Calculated properties

* zircon-type HfSiO4, lanthanum–fluorine defect pair (La_Hf–F_O), charge 0: r2SCAN meta-GGA (remark: such values missed their lab check) initial-state O 1s core-level shift (CLS, binding-energy scale) from pristine bulk for one atom in the shell 3.4 Å from the defect center, higher in value of the shell's 2 site classes -0.31 eV, O 1s BE(defective) − BE(pristine), initial state only, 2-atom mean for the lower-valued of 2 kinds of site at 3.5 Å from the defect centre 0.34 eV, initial-state O 1s core-level shift (CLS, binding-energy scale) from pristine bulk for one atom in the shell 3.5 Å from the defect center, higher in value of the shell's 2 site classes 0.39 eV
* amorphous In-Zn oxide (In:Zn = 1:2), O atom (bonded to 2 In and 2 Zn; 3.56 Å from the defect) at an O vacancy holding two H (charge +2; as one H on metal and a hydroxyl; the missing O was bonded to 2 In and 2 Zn; nearest metals Zn at 1.9 Å, In at 2.4 Å, Zn at 2.7 Å, In at 2.7 Å and Zn at 3.1 Å): r2SCAN meta-GGA (remark: such values missed their lab check; a learned potential made the glass) electric quadrupole coupling constant C_Q of the O-17 nucleus -2.65 MHz, EFG tensor asymmetry 0.89
* Nb4N3 (I4/mmm), dissolved Os, rich limits set by the pure elements or spontaneous vacancies, ignoring other compounds: optB86b-vdW on r2SCAN geometries (remark: not checked against measurements) Q_int (equilibrium, Nb-rich, from the most stable site) 6.09 eV, Q_int (equilibrium, N-rich, from the most stable site) 8.11 eV
* amorphous phase of InGaZnO4, one Ne atom, at one cell's bottleneck, in a ring of 2 Ga, 2 In, 1 Zn and 5 O atoms, centred 1.79 Å from the nearest atom of the undisturbed glass, closest contact Ne to O 2.31 Å: r2SCAN+rVV10 (remark: not checked against measurements; a learned potential made the glass; bonds of the glass change) activation energy for permeation, from the gas phase to the top of the easiest path through the glass 2.10 eV, energy barrier for diffusion along the easiest path through the glass (highest point minus lowest-energy site) 1.62 eV, zero-point contribution to the permeation barrier 0.04 eV
* La-doped HfO2/SiO2 bilayer on the Si(001) substrate, Si atom (bonded to 1 H at 1.49 Å and 3 O at 1.62 to 1.64 Å; bonded to the added H; 1.5 Å into the amorphous HfO2 from the SiO2/HfO2 interface nearest the channel's upper face) at an O vacancy with added H (charge +1; at the SiO2/HfO2 interface nearest the channel's upper face) in a stack: HSE06 ΔSCF (remark: atoms' shifts narrowly missed their lab check; one small model of the interface; includes a wider rearrangement of the stack; atoms move off their sites; the frozen core made Si's shifts 12% too large in test molecules; includes this model's interface dipole) ΔEB(Si 2p) referenced to the mean EB inside the Si without the defect 2.79 eV
* an extra Au atom in amorphous HfSiO4, charge 0, mean over cells' lowest sites: r2SCAN meta-GGA (remark: not checked against measurements; a learned potential made the glass) formation energy in the Au-rich limit (bulk Au reference) 2.46 eV, solution energy referenced to the isolated Au atom -0.97 eV
* HCOOH adsorbed on the Ir(111) surface with 1.9 preadsorbed Cp ligands per nm², 1.61 nm² cell: r2SCAN+rVV10//rev-vdW-DF2 (remark: the same calculation in rev-vdW-DF2 missed its lab check on clean surfaces; the layer has a lower arrangement that the search missed; the clean surface's cell may differ in width) change in adsorbate binding energy from the clean surface (positive = weakened, negative = strengthened) 0.14 eV
* ZrHfO4 (Pc, #7), vacancy–magnesium defect pair (Vac_O–Mg_Hf), on the O site with 2 Hf + 1 Zr neighbours at a mean 2.11 Å, net spin 1 μB at charge +1 and 0 μB at charge 0: HISS (remark: one charge is never the lowest (negative U); such values missed their lab check) emission FWHM at 0 K for electron capture in charge state +1 0.61 eV